{"compound": "ReO₃ + H channel of gas-phase ReO₃H dissociation", "method": "B2GP-PLYP-D3(BJ)//ωB97X-D3(BJ)", "remark": "not checked against measurements", "ΔE_diss(0 K) [eV]": 3.48}